Simulation summary

* low-temperature monoclinic barium bismuth oxide in P2<sub>1</sub>/c, No. 14: r²SCAN barium phonon band centre 91 cm-1, bismuth phonon band centre 134 cm-1, oxygen phonon band centre 298 cm-1
* Sn<sub>6</sub>Mn<sub>6</sub>Zr in P6/mmm, No. 191: r²SCAN zirconium phonon band centre 122 cm-1, manganese phonon band centre 169 cm-1, tin phonon band centre 115 cm-1